DFT results

We ran DFT (r2SCAN) on 1T-HfS2 (space group P-3m1, #164) and found that its Frohlich parameter (hole) is 1.8 and its Fröhlich coupling constant αe is 1.5. We ran DFT (r2SCAN) on orthorhombic SrZrO3 (space group Pnma, #62) and found that its Frohlich parameter (hole) is 7.5 and its Fröhlich coupling constant αe is 2.6. We ran DFT (r2SCAN) on wurtzstannite Cu2ZnSnS4 and found that its Frohlich parameter (hole) is 0.41 and its Fröhlich coupling constant αe is 0.17. When alpha-Al4SiC4 is calculated with DFT (r2SCAN), the Frohlich parameter (hole) is 1.7 and the Fröhlich coupling constant αe is 0.53. We ran DFT (r2SCAN) on 1T-ZrSe2 (space group P-3m1) and found that its Frohlich parameter (hole) is 1.5 and its Fröhlich coupling constant αe is 1.1. We ran DFT (r2SCAN) on YAB (YAl3(BO3)4) (space group R32) and found that its Frohlich parameter (hole) is 15 and its Fröhlich coupling constant αe is 6.5. When orthorhombic MgZn2S3 (space group Cmc2_1, #36) is calculated with DFT (r2SCAN), the Frohlich parameter (hole) is 1.5 and the Fröhlich coupling constant αe is 0.68. We ran DFT (r2SCAN) on ScAlO3 perovskite and found that its Frohlich parameter (hole) is 3.2 and its Fröhlich coupling constant αe is 5.1.